DFT results

Within RPBE ΔSCF on r2SCAN+rVV10 geometries, a surface Cu atom (bonded to 8 Cu, and to 2 C of the adsorbate; 0.1 Å above the adsorbate-free surface's top heavy atom; one of 2 alike) beside reacted MgCp2 (split into C5H5Mg (on Cu) and C5H5 (on Cu)) on clean (100) surface of copper (coverage = 0.99/nm2) (remark: its lab check passed, but had no case like this; other products may be lower) is found to have a core-level Cu 2p3/2 binding energy (from the Fermi level, calibrated to one measured line) of 932.65 eV and a core-level Cu 2p3/2 binding-energy shift (relative to the substrate's own line) of -0.16 eV.